protonolysis reaction VCl₄(g) + CH₃OH(g) → V(CH₃O)Cl₃(g) + HCl(g)
functional: transition-state theory with Eckart tunneling on PW6B95-D3(BJ)//ωB97X-D3(BJ)
remark: the same calculation in ωB97M-V missed its lab check on rates
decadic logarithm of the reaction rate constant in cm³ per molecule per second at 100 °C in the high-pressure limit: -16.1
decadic logarithm of the reaction rate constant in cm³ per molecule per second at 200 °C in the high-pressure limit: -15.6
decadic logarithm of the reaction rate constant in cm³ per molecule per second at 300 °C in the high-pressure limit: -15.1
decadic logarithm of the reaction rate constant in cm³ per molecule per second at 400 °C in the high-pressure limit: -14.8

the gas-phase abstraction CrO2Cl2 + CH3 → CrO2Cl + CH3Cl
functional: transition-state theory with Eckart tunneling on PBE0-D3(BJ)//ωB97X-D3(BJ)
remark: not checked against measurements
decadic logarithm of the reaction rate constant in cm³ per molecule per second at 100 °C in the high-pressure limit: -11.0
decadic logarithm of the reaction rate constant in cm³ per molecule per second at 200 °C in the high-pressure limit: -11.2
decadic logarithm of the reaction rate constant in cm³ per molecule per second at 300 °C in the high-pressure limit: -11.3
decadic logarithm of the reaction rate constant in cm³ per molecule per second at 400 °C in the high-pressure limit: -11.4

protonolysis reaction WOClI₃(g) + HI(g) → WOI₄(g) + HCl(g)
functional: transition-state theory with Eckart tunneling on CCSD(T)//ωB97X-D3(BJ)
remark: the same calculation in ωB97M-V missed its lab check on rates; its basis overbinds saddles with such heavy atoms, so the barrier is probably too low
decadic logarithm of the reaction rate constant in cm³ per molecule per second at 100 °C in the high-pressure limit: -19.0
decadic logarithm of the reaction rate constant in cm³ per molecule per second at 200 °C in the high-pressure limit: -18.0
decadic logarithm of the reaction rate constant in cm³ per molecule per second at 300 °C in the high-pressure limit: -17.3
decadic logarithm of the reaction rate constant in cm³ per molecule per second at 400 °C in the high-pressure limit: -16.8

the gas-phase abstraction Ru(PhEt)(chd) + F → Ru(cyclo[C(CHCH3)CHCHCHCHCH])(chd) + HF, PhEt: ethylbenzene, chd: 1,3-cyclohexadiene
functional: transition-state theory with Eckart tunneling on PW6B95-D3(BJ)//ωB97X-D3(BJ)
remark: not checked against measurements; in ωB97M-V at 300 °C it's limited by collisions, so only an upper bound; overstated, as the saddle lies below the reactants
decadic logarithm of the reaction rate constant in cm³ per molecule per second at 100 °C in the high-pressure limit: -9.3
decadic logarithm of the reaction rate constant in cm³ per molecule per second at 200 °C in the high-pressure limit: -9.2
decadic logarithm of the reaction rate constant in cm³ per molecule per second at 300 °C in the high-pressure limit: -9.2
decadic logarithm of the reaction rate constant in cm³ per molecule per second at 400 °C in the high-pressure limit: -9.2

protonolysis reaction In(CH₃)₃(g) + H₂O₂(g) → In(CH₃)₂(OOH)(g) + CH₄(g)
functional: transition-state theory with Eckart tunneling on CCSD(T)//ωB97X-D3(BJ)
remark: the same calculation in ωB97M-V missed its lab check on rates; its basis overbinds saddles with such heavy atoms, so the barrier is probably too low
decadic logarithm of the reaction rate constant in cm³ per molecule per second at 100 °C in the high-pressure limit: -17.8
decadic logarithm of the reaction rate constant in cm³ per molecule per second at 200 °C in the high-pressure limit: -17.1
decadic logarithm of the reaction rate constant in cm³ per molecule per second at 300 °C in the high-pressure limit: -16.5
decadic logarithm of the reaction rate constant in cm³ per molecule per second at 400 °C in the high-pressure limit: -16.1

gas-phase ligand exchange between SiCl₂(CH₂CH₃)₂ and Zn(C₂H₅)₂ to form SiCl(CH₂CH₃)₃ and Zn(C₂H₅)Cl
functional: transition-state theory with Eckart tunneling on PBE0-D3(BJ)//ωB97X-D3(BJ)
remark: not checked against measurements
decadic logarithm of the reaction rate constant in cm³ per molecule per second at 100 °C in the high-pressure limit: -31.7
decadic logarithm of the reaction rate constant in cm³ per molecule per second at 200 °C in the high-pressure limit: -28.4
decadic logarithm of the reaction rate constant in cm³ per molecule per second at 300 °C in the high-pressure limit: -26.3
decadic logarithm of the reaction rate constant in cm³ per molecule per second at 400 °C in the high-pressure limit: -24.7

the gas-phase abstraction Nb(CH3O)5 + OH → Nb(CH3O)4(HCHO) + H2O
functional: transition-state theory with Eckart tunneling on r²SCAN-D4//ωB97X-D3(BJ)
remark: not checked against measurements; in ωB97M-V at 300 °C it's limited by collisions, so only an upper bound; overstated, as the saddle lies below the reactants
decadic logarithm of the reaction rate constant in cm³ per molecule per second at 100 °C in the high-pressure limit: -9.3
decadic logarithm of the reaction rate constant in cm³ per molecule per second at 200 °C in the high-pressure limit: -9.2
decadic logarithm of the reaction rate constant in cm³ per molecule per second at 300 °C in the high-pressure limit: -9.2
decadic logarithm of the reaction rate constant in cm³ per molecule per second at 400 °C in the high-pressure limit: -9.1

the gas-phase abstraction Ni(tmeda)Cl2 + NH2 → Ni(CH3N(CH3)CH2CHN(CH3)CH3)Cl2 + NH3, tmeda: tetramethylethylenediamine
functional: transition-state theory with Eckart tunneling on ωB97M-V//ωB97X-D3(BJ)
remark: not checked against measurements; spin-contaminated
decadic logarithm of the reaction rate constant in cm³ per molecule per second at 100 °C in the high-pressure limit: -28.9
decadic logarithm of the reaction rate constant in cm³ per molecule per second at 200 °C in the high-pressure limit: -25.8
decadic logarithm of the reaction rate constant in cm³ per molecule per second at 300 °C in the high-pressure limit: -23.7
decadic logarithm of the reaction rate constant in cm³ per molecule per second at 400 °C in the high-pressure limit: -22.2

gas-phase reaction between Al(CH₃)₂Cl and atomic O yielding Al(CH₂)(CH₃)Cl and OH by abstraction
functional: transition-state theory with Eckart tunneling on CCSD(T)//ωB97X-D3(BJ)
remark: this method's rates of abstraction were about tenfold off measurements; in ωB97M-V at 300 °C it's limited by collisions, so only an upper bound; overstated, as the saddle lies below the reactants; the pair may be trapped as a complex
decadic logarithm of the reaction rate constant in cm³ per molecule per second at 100 °C in the high-pressure limit: -9.2
decadic logarithm of the reaction rate constant in cm³ per molecule per second at 200 °C in the high-pressure limit: -9.2
decadic logarithm of the reaction rate constant in cm³ per molecule per second at 300 °C in the high-pressure limit: -9.1
decadic logarithm of the reaction rate constant in cm³ per molecule per second at 400 °C in the high-pressure limit: -9.1

vapor-phase conversion of B(CH₃)₃ and NH₂ into B(CH₂)(CH₃)₂ and NH₃ by an abstraction mechanism
functional: transition-state theory with Eckart tunneling on PW6B95-D3(BJ)//ωB97X-D3(BJ)
decadic logarithm of the reaction rate constant in cm³ per molecule per second at 100 °C in the high-pressure limit: -14.7
decadic logarithm of the reaction rate constant in cm³ per molecule per second at 200 °C in the high-pressure limit: -14.3
decadic logarithm of the reaction rate constant in cm³ per molecule per second at 300 °C in the high-pressure limit: -14.0
decadic logarithm of the reaction rate constant in cm³ per molecule per second at 400 °C in the high-pressure limit: -13.8

gas-phase ligand exchange between Mo(CH₃)₂F₄ and Al(CH₃)₃ to form Mo(CH₃)₃F₃ and Al(CH₃)₂F
functional: transition-state theory with Eckart tunneling on ωB97M-V//ωB97X-D3(BJ)
remark: not checked against measurements; a lower saddle may exist; overstated, as the saddle lies below the reactants; the pair may be trapped as a complex
decadic logarithm of the reaction rate constant in cm³ per molecule per second at 100 °C in the high-pressure limit: -12.5
decadic logarithm of the reaction rate constant in cm³ per molecule per second at 200 °C in the high-pressure limit: -13.2
decadic logarithm of the reaction rate constant in cm³ per molecule per second at 300 °C in the high-pressure limit: -13.7
decadic logarithm of the reaction rate constant in cm³ per molecule per second at 400 °C in the high-pressure limit: -13.9

gas-phase ligand exchange between IrCl(CO)₃ and SiH(CH₃)₃ to form IrH(CO)₃ and SiCl(CH₃)₃
functional: transition-state theory with Eckart tunneling on r²SCAN-D4//ωB97X-D3(BJ)
remark: not checked against measurements
decadic logarithm of the reaction rate constant in cm³ per molecule per second at 100 °C in the high-pressure limit: -19.7
decadic logarithm of the reaction rate constant in cm³ per molecule per second at 200 °C in the high-pressure limit: -18.9
decadic logarithm of the reaction rate constant in cm³ per molecule per second at 300 °C in the high-pressure limit: -18.3
decadic logarithm of the reaction rate constant in cm³ per molecule per second at 400 °C in the high-pressure limit: -17.9